Simulation summary

With RPBE//rev-vdW-DF2, we obtain for the reaction CH3OH* → CH2OH* + H* on Ru(0001) precovered with 0.6 cymene per nm² (1.59 nm² cell, cymene: p-cymene) (remark: any barrier to entering the layer is left out) an energy of the transition state relative to the gas-phase reactant of 0.87 eV.
With RPBE//rev-vdW-DF2, we obtain for the reaction Rh(acac)(cod)* → Rh(acac)* + cod* on Rh(211) precovered with 1.1 acac per nm² (1.78 nm² cell, acac: acetylacetonate, cod: 1,5-cyclooctadiene) (remark: the barrier may be far too high, as the path may not begin at the reactant's lowest pose; close to its periodic image, so may depend on the cell's size; DFT didn't follow the whole path) an energy of the transition state relative to the gas-phase reactant of 1.30 eV.
With optB88-vdW//rev-vdW-DF2, we obtain for the reaction SiI3N(C(CH3)(NCH(CH3)2))(CH(CH3)2)* → SiI2N(C(CH3)(NCH(CH3)2))(CH(CH3)2)* + I* on Ni/Si-terminated NiSi(010) (axes b < a < c) (remark: the same calculation in rev-vdW-DF2 missed its lab check; the surface itself rearranges) an energy of the transition state relative to the gas-phase reactant of -0.74 eV.
Calculations on the reaction SiH4* → SiH3* + H* on Si-terminated Mo3Si(110) precovered with 17.7 O per nm² (1.35 nm² cell) with optB88-vdW//rev-vdW-DF2 (remark: the same calculation in rev-vdW-DF2 missed its lab check on clean surfaces' barriers; the layer has a lower arrangement that the search missed; the surface itself rearranges; the layer rearranges into a lower form than its reference; may include a further rebuilding of the surface; a reactant or product has no intact minimum) yield an energy of the transition state relative to the gas-phase reactant of 1.58 eV and an energy of the transition state less that on the clean surface, both relative to the gas of 2.63 eV.
With optB88-vdW//rev-vdW-DF2, we obtain for N2H4* → NH2NH* + H* on Mo(110) precovered with 2.9 (CH3)3CN/nm² (slab cell with a surface area of 1.75 nm²) (remark: the same calculation in rev-vdW-DF2 missed its lab check on clean surfaces' barriers; any barrier to entering the layer is left out) an energy of the transition state relative to the gas-phase reactant of -0.61 eV.
With r2SCAN+rVV10//rev-vdW-DF2, we obtain for the reaction NiCl2* → NiCl* + Cl* on Si-terminated NiSi2(111) precovered with 6.1 I per nm² (1.15 nm² cell) (remark: the same calculation in rev-vdW-DF2 missed its lab check on clean surfaces' barriers; any barrier to entering the layer is left out; further bonds break past the saddle) an energy of the transition state relative to the gas-phase reactant of -2.67 eV.
Calculations on the surface reaction N2H4(ads) → 2 NH2(ads) on Ir(211) with 1.6 preadsorbed Cp ligands per nm² (slab cell with a surface area of 1.82 nm²) with rev-vdW-DF2 (remark: this method missed its lab check on clean surfaces' barriers; any barrier to entering the layer is left out) yield an energy of the transition state relative to the gas-phase reactant of -1.44 eV.
With rev-vdW-DF2, we obtain for the dissociation of SiHI3* into SiHI2* and I* on the Si-terminated HfSi(210) surface (lattice parameters b < c < a) (remark: this method missed its lab check; it probably has a faster way to split; further bonds break past the saddle) an energy of the transition state relative to the gas-phase reactant of -2.43 eV.
Calculations on H loss from SiH2I2* to give SiHI2* and H* on the Si-terminated (112) facet of tetragonal-phase MoSi2 already carrying 6.5 Br adatoms per nm² (slab cell with a surface area of 1.24 nm²) with RPBE//rev-vdW-DF2 (remark: the layer has a lower arrangement that the search missed; the surface itself rearranges; the layer rearranges into a higher form than its reference, and a lower one may exist) yield an energy of the transition state relative to the gas-phase reactant of 2.80 eV.
Calculations on the dissociation of RuCl2(CO)3* into RuCl2(CO)2* and CO* on the Al-terminated RuAl(100) slab precovered by C2H5 at 3.7 per nm² (slab cell with a surface area of 1.07 nm²) with RPBE//rev-vdW-DF2 yield an energy of the transition state relative to the gas-phase reactant of -0.02 eV.
Calculations on the reaction Ni(iPr-amd)2* → Ni(iPr-amd)* + iPr-amd* on Al/Ni-terminated NiAl(110) precovered with 2.4 CH3 per nm² (1.64 nm² cell, iPr-amd: N,N'-diisopropylacetamidinate) with r2SCAN+rVV10//rev-vdW-DF2 (remark: the same calculation in rev-vdW-DF2 missed its lab check on clean surfaces' barriers; any barrier to entering the layer is left out; only an estimate, as no saddle converged) yield an energy of the transition state relative to the gas-phase reactant of -2.10 eV.
With rev-vdW-DF2, we obtain for the reaction Si2H6* → 2 SiH3* on Si-terminated C54-TiSi2(111) precovered with 15.4 F per nm² (slab cell with a surface area of 1.36 nm²) (remark: this method missed its lab check on clean surfaces' barriers; the layer has a lower arrangement that the search missed; the surface itself rearranges; counts from the reactant's rearranged layer; the top may be too high, as its layer is in a higher form than the reactant's; may include a further rebuilding of the surface; only an estimate, as no saddle converged) an energy of the transition state relative to the gas-phase reactant of 2.75 eV.
With RPBE//rev-vdW-DF2, we obtain for the reaction Si3H8* → SiH3SiH2SiH2* + H* on Si-terminated NbSi2(10-12) precovered with 3.9 N(CH3)2 per nm² (slab cell with a surface area of 1.53 nm²) (remark: the surface itself rearranges; the layer rearranges into a higher form than its reference, and a lower one may exist; any barrier to entering the layer is left out) an energy of the transition state relative to the gas-phase reactant of 1.47 eV.
With optB88-vdW//rev-vdW-DF2, we obtain for H loss from Si3H8* to give SiH3SiH2SiH2* and H* on the Si-terminated (112) facet of tetragonal-phase WSi2 already carrying 14.5 F adatoms per nm² (slab cell with a surface area of 1.24 nm²) (remark: the same calculation in rev-vdW-DF2 missed its lab check on clean surfaces' barriers; the layer has a lower arrangement that the search missed; the surface itself rearranges; counts from the reactant's rearranged layer; the top may be too high, as its layer is in a higher form than the reactant's; may include a further rebuilding of the surface) an energy of the transition state relative to the gas-phase reactant of 1.20 eV.
With RPBE//rev-vdW-DF2, we obtain for the reaction CoCp(CO)2* → Co(cyclo[CCHCHCHCH])(CO)2* + H* on Si-terminated CoSi2(111) precovered with 6.1 I per nm² (slab cell with a surface area of 1.49 nm²) (remark: the layer rearranges into a higher form than its reference, and a lower one may exist; the search may have missed a lower arrangement of the layer) an energy of the transition state relative to the gas-phase reactant of 3.46 eV.
Calculations on the decomposition of adsorbed Rh(CH2CHCH2)(CO)2 to adsorbed Rh(CH2CHCH2)(CO) and CO over Al/Rh-terminated RhAl(110) with 15.8 preadsorbed rhodium atoms per square nanometer (slab cell with a surface area of 1.01 nm²) with RPBE//rev-vdW-DF2 yield an energy of the transition state relative to the gas-phase reactant of -1.91 eV and an energy of the transition state less that on the clean surface, both relative to the gas of -0.64 eV.
With r2SCAN+rVV10//rev-vdW-DF2, we obtain for the reaction RuCl2(CO)3* → RuCl(CO)3* + Cl* on Ru/Si-terminated CsCl-type RuSi(110) precovered with 5.1 Cl per nm² (0.97 nm² cell) (remark: the same calculation in rev-vdW-DF2 missed its lab check on clean surfaces' barriers; the surface itself rearranges; the layer rearranges into a higher form than its reference, and a lower one may exist) an energy of the transition state relative to the gas-phase reactant of -1.87 eV and an energy of the transition state less that on the clean surface, both relative to the gas of 1.23 eV.
Calculations on the reaction RhCl(CO)2* → RhCl(CO)* + CO* on Si-terminated MnP-type RhSi(011) (axes b < a < c) precovered with 20.2 Rh per nm² (slab cell with a surface area of 1.58 nm²) with r2SCAN+rVV10//rev-vdW-DF2 (remark: the same calculation in rev-vdW-DF2 missed its lab check on clean surfaces' barriers; the surface itself rearranges) yield an energy of the transition state relative to the gas-phase reactant of -5.19 eV.
With r2SCAN+rVV10//rev-vdW-DF2, we obtain for the reaction Sc(Me-amd)Cp2* → ScCp2* + Me-amd* on Sc/Si-terminated ScSi(010) (axes c < a < b) (Me-amd: N,N'-dimethylacetamidinate) (remark: the same calculation in rev-vdW-DF2 missed its lab check) an energy of the transition state relative to the gas-phase reactant of -1.84 eV.
Calculations on the reaction Al(CH3)2Cl* → Al(CH3)2* + Cl* on Al-terminated Al3Ti(110) precovered with 15.0 F per nm² (1.4 nm² cell) with rev-vdW-DF2 (remark: this method missed its lab check on clean surfaces' barriers; the layer has a lower arrangement that the search missed; the surface itself rearranges; the layer rearranges into a higher form than its reference, and a lower one may exist; may include a further rebuilding of the surface; any barrier to entering the layer is left out; only an estimate, as no saddle converged) yield an energy of the transition state relative to the gas-phase reactant of -1.04 eV.
Calculations on the reaction ScCp3* → ScCp2* + (Cp)* on Al/Sc-terminated Al3Sc(111) precovered with 2.5 (Cp) per nm² (slab cell with a surface area of 2.03 nm²) with r2SCAN+rVV10//rev-vdW-DF2 (remark: the same calculation in rev-vdW-DF2 missed its lab check on clean surfaces' barriers; any barrier to entering the layer is left out; only an estimate, as no saddle converged) yield an energy of the transition state relative to the gas-phase reactant of -0.05 eV.